Compound; Space group; Theory; Result
CuScSnTe3; Cmcm; r2SCAN+rVV10; "electron effective mass me* along the b direction 0.38 mₑ; electron mass parallel to the a-axis 0.43 mₑ; electron effective mass me* along the c direction 0.44 mₑ"
Ga3LaMg; I-4m2; r²SCAN; bulk resistivity times mean free path along the axis where the product is largest 23.0 ×10⁻¹⁶ Ω m²
LaSb2Y; R-3m; r2SCAN+rVV10; "ħω_p 1.62 eV; vF,rms 5.66 ×10⁵ m/s; λ × ρ0 108 ×10⁻¹⁶ Ω m²"
W2Ni21B6; Fm-3m; r²SCAN; "total DOS at the Fermi energy calculated with SOC 0.53 per eV per atom; atomization energy per atom with SOC 5.33 eV atom⁻¹"